Crystal  Space group  System  Functional  Voronoi spin population of the atom [electrons]
monoclinic HfO2  P21/c  interstitial Ir, charge +2, spin 1/2, about Ci symmetry, nucleus: Hf with 7 O at 2.04 to 2.25 Å and 1 Ir at 2.58 Å, 2.58 Å from the atom with the most spin, mean of 2 alike  r2SCAN on HSE06 geometries  -0.003